* BN, recoiling B atom, hexagonal BN structure, bonded to 3 N, 192-atom cell at 0 K, at r2SCAN+rVV10's lattice, kicked about 3° off [-1010], 3° from pointing at a bonded neighbour, on a line that passes 0.1 Å from the N atom 1.4 Å ahead, one trajectory after a recoil of 39.1 eV: r2SCAN molecular dynamics number of boron vacancies remaining 0.00, number of nitrogen vacancies remaining 1, final N_int + N_off-site + N_antisite 2, N_repl (same-species replacements) 1, final PKA distance d_final from its starting site 0.3 Å
* orthorhombic HfO2 in Pca2_1, complex of nitrogen substituting for oxygen and zirconium substituting for hafnium (NO–ZrHf), charge 0, spin 1/2, on the O site with 3 Hf at a mean 2.10 Å, about C1 symmetry, nucleus: Hf with 1 N at 2.10 Å and 6 O at 2.11 to 2.24 Å, 2.1 Å from the atom with the most spin: r2SCAN on HSE06 geometries (remark: the electron may be partly the host's own; the isotropic part lacks core polarization) A_iso(¹⁷⁷Hf) -29.1 MHz, dipolar ¹⁷⁷Hf hyperfine coupling constant T (A∥ = a_iso + 2T) 0.63 MHz
* zircon (O4SiZr), complex of nitrogen substituting for oxygen and yttrium substituting for zirconium (NO–YZr), lowest-energy configuration for each charge state: DD-r2SCAN (remark: the pair may not be bound; not checked against measurements) (-1/0) defect level above the top of the valence band 2.70 eV, pressure coefficient of the (0/-1) transition level relative to the valence band maximum 0 meV/GPa, pressure coefficient of EC − ε(0/-1) 26 meV/GPa
* cubic AlRh in Pm-3m, indium substituting for rhodium (InRh), chemical-potential range limited by precipitation of the pure elements or by vacancies forming spontaneously, without other compounds as competing phases: RPBE on r2SCAN geometries (remark: not checked against measurements; may not be converged with the cell's size) dissolution energy of In from bulk In (Rh-rich) 4.12 eV, dissolution energy of In from bulk In (Al-rich) 2.53 eV
* clean InAs(001) β2(2×4), reaction CCl4(g) → CCl3* + Cl* (dissociative adsorption; CCl3 goes to the As atom and Cl to the In atom) at a threefold atom at the trench's edge and the dimer atom that it bears (bare In and bare As), A = 2.96 nm² per surface cell: r2SCAN+rVV10 (remark: not checked against measurements) pre-reaction adsorption energy, negative when bound -0.52 eV, reaction energy ΔE, separated reactants → product -2.18 eV
* wurtzite CdSe in P6_3mc, bismuth substituting for cadmium (BiCd): HSE06 d_min(Bi–Se), q = +1 2.78 Å, off-centre displacement of the Bi atom at charge +1 0.02 Å
* cubic O3Y2, aluminum substituting for yttrium (AlY), charge -1, spin 1/2, on the Y site with 6 O at a mean 2.28 Å, about C1 symmetry, nucleus: O with 4 Y at 2.21 to 2.28 Å, 4.14 Å from the atom with the most spin: DD-PBE0 on HSE06 geometries a_iso(¹⁷O) -15.3 MHz, axial component of the ¹⁷O hyperfine tensor, (A∥ − A_iso)/2 -3.06 MHz, net unpaired spin inside the atomic Voronoi polyhedron 0.064 electrons
* AlH(CH3)2* → AlH(CH3)* + CH3* on Al-terminated Al3Ta(110) with 17.2 preadsorbed Al atoms/nm², in-plane cell area 1.4 nm²: optB88-vdW//rev-vdW-DF2 (remark: this method puts whole depositions too far uphill; the surface itself rearranges) reaction energy E_rxn, non-interacting separate adsorbates 0.21 eV